First-principles data

| Formula | Space group | System | Functional | Remark | Result | measured |
|---|---|---|---|---|---|---|
| LaCuNiGe2 | Cmme | - | r2SCAN+SOC | - | DOS within ~0.4 eV of E<sub>F</sub> 0.414 states/eV per atom | - |
| orthorhombic Cu3 In1 Sn4 Sr2 | C222 | La atom occupying a Sr lattice site (LaSr), 1 out of 6 | PBEsol | - | DOS within ~0.4 eV of E<sub>F</sub> 0.311 states/eV per atom | - |
| zeta-niobium pentoxide | - | vanadium atom occupying a Nb lattice site, 8.33% V-doped | HSE06 | - | calculated width of the largest electronic gap close to E<sub>F</sub> 3.776 eV; calculated energy gap between occupied and unoccupied states 3.776 eV | Nb2O5 (phase not stated): band gap 3.4 eV (n-type) |
| Mg2YAg | Cmcm | Sc substituting for Y, 1 in 8 | HSE06 | - | DOS within ~0.4 eV of E<sub>F</sub> 0.518 states/eV per atom | - |
| Ba5SeS3Te | Cm | - | r2SCAN | - | cell volume per atom 36.0 Å³ per atom | - |
| trigonal Mn1 Sb1 Te1 | P3m1 | two-dimensional crystal, 1-layer-thick film | HSE06 | - | calculated E<sub>gap</sub> 0.00 eV | - |
| Hf1 Se1 Ti2 | - | slab cut parallel to the (110) plane, with a thickness of about 10 Å, orientation given in the ordered crystal's own axes | mTASK | - | vacuum work function 2.57 eV | - |
| zinc blende magnesium selenide | F-43m | Cr atom occupying a Mg lattice site (CrMg), 1 out of 27 | r2SCAN+rVV10 | doubtful: it includes the strain energy of another functional's geometry | ΔE<sub>sub</sub> 2.61 eV | - |
| orthorhombic K3 Nb1 Se2 Te2 | Fmm2 | Bi atom occupying a Te lattice site (BiTe), 1 out of 8 | r2SCAN | - | total magnetization of the cell 1 μ_B; largest atomic spin magnetic moment 0.346 μ_B | - |
| filled β-Mn-type Mo<sub>3</sub>Ni<sub>2</sub>N | - | - | vdW-DF3-opt1 | doubtful: the average over energy may be far from the value at the Fermi level itself, and can even change the other way | DOS within ~0.4 eV of E<sub>F</sub> 0.640 states/eV per atom | - |
| orthorhombic Ag1 Al5 Ti1 W2 (010) surface | Fmm2 | 13.5 Å thick | r2SCAN+rVV10 | - | vacuum work function 4.52 eV | - |
| cubic Al1 Ir1 Mg1 Rh1 | F-43m | neutral antisite Al on the Ir sublattice (AlIr), pure-element reservoirs, 32-atom supercell | PBEsol | doubtful | ΔE<sub>f</sub> 0.73 eV | - |
| rhombohedral Cu9 Y1 Zr2 | R-3m | neutral Cu-site vacancy (VCu) (site 1 of 3), 36-atom supercell | r2SCAN | - | DOS within ~0.4 eV of E<sub>F</sub> 0.812 states/eV per atom | - |
| trigonal Co1 Pd1 (10-10) surface | P-3m1 | 4.6 Å thick | r2SCAN | - | surface energy 1.87 J m-2 | - |
| tetragonal Ge1 Si2 Sn3 | I-4m2 | neutral antisite Sn on the Ge sublattice (SnGe), pure-element reservoirs, 30-atom supercell | r2SCAN | - | ΔE<sub>f</sub> 0.16 eV | - |
| Mg4CuZn | I422 | (100) surface, 9.8 Å film | HSE12s | doubtful: it includes the strain energy of another functional's geometry | surface energy 0.94 J m-2 | - |
| Mg2Pt5Cu | I4/mmm | neutral Cu-on-Mg antisite, 32-atom cell | PBEsol | - | DOS within ~0.4 eV of E<sub>F</sub> 0.626 states/eV per atom | - |
| SrCaAuAg | - | (110) film, about 8 Å thick, with Hg for the outermost Ag | HISS | - | vacuum work function 2.85 eV | - |
| SrAu3 | R-3m | (11-20) surface, 9.3 Å film | r2SCAN+SOC | - | DOS within ~0.2 eV of E<sub>F</sub> 0.267 states/eV per atom | - |
| tetragonal Pd9 Ta1 Y2 | P4/mmm | neutral Pd-site vacancy (VPd) (site 4 of 4), pure-element reservoirs, 24-atom supercell | MACE-MPA-0 (machine-learned potential) | - | ΔE<sub>f</sub> 1.97 eV | - |
| SnGeSi | I-4m2 | - | HSE06 | - | calculated width of the largest electronic gap close to E<sub>F</sub> 0.755 eV; calculated energy gap between occupied and unoccupied states 0.755 eV | - |
| NaFeGe2O6 | C2/c | - | r2SCAN+rVV10 | not the ground state | magnetic moment 0.50 μ_B/atom | - |
| trigonal La2 O6 U1 (11-20) surface | P-3m1 | 3.9 Å thick | BLYP | - | E<sub>vac</sub> − E<sub>VBM</sub> 5.12 eV | - |
| monoclinic thallium tetrafluoroaluminate | C2/c | neutral Al-site vacancy (VAl), pure-element reservoirs, 24-atom supercell | r2SCAN | - | ΔE<sub>f</sub> 12.55 eV | - |
| tetragonal Au2 Mg1 Y1 (110) surface | P4/mmm | 4.8 Å thick | WC | doubtful: it includes the strain energy of another functional's geometry | surface energy 0.94 J m-2 | - |
| trigonal As2 La1 Pt2 Sr1 (11-20) surface | P-3m1 | 4.3 Å thick | PBEsol | - | surface energy 1.04 J m-2 | - |
| tetragonal Ag1 Ga2 Pt2 | P4/mbm | - | PBEsol | - | DOS within ~0.2 eV of E<sub>F</sub> 0.214 states/eV per atom | - |
| rhombohedral Al6 C3 N2 | R-3m | Pb atom occupying an Al lattice site (PbAl) (next to 3 C), 1 out of 18 | r2SCAN | - | ΔE<sub>sub</sub> 5.52 eV | - |
| tetragonal Co2 Fe3 Ni2 Pt7 | P4/mmm | Al atom occupying a Pt lattice site (AlPt) (next to 8 Co and 4 Pt), 14.3% Al-doped | LDA | - | DOS within ~0.4 eV of E<sub>F</sub> 1.192 states/eV per atom; spin polarization near E<sub>F</sub> -26.79 %; total magnetization of the cell 13.36 μ_B; largest atomic spin magnetic moment 2.748 μ_B | - |
| rhombohedral ordered Hg<sub>0.4</sub>Zn<sub>0.6</sub>Se<sub>0.4</sub>Te<sub>0.6</sub> | R3m | - | PET-OMAD-S (machine-learned potential) | - | bulk modulus B 49 GPa | - |
| orthorhombic Mo1 Pd2 (100) surface | Cmcm | 4.1 Å thick | r2SCAN | - | DOS within ~0.2 eV of E<sub>F</sub> 1.248 states/eV per atom | - |
| orthorhombic In1 Sc1 Te3 | Cmc2<sub>1</sub> | - | r2SCAN+rVV10 | - | unit-cell parameter a 4.285 Å; unit-cell parameter b 21.82 Å; lattice parameter c 7.063 Å; ρ 5.458 g/cc; avg. NN distance r<sub>NN</sub> 2.807 Å; avg. interlayer spacing 10.91 Å | - |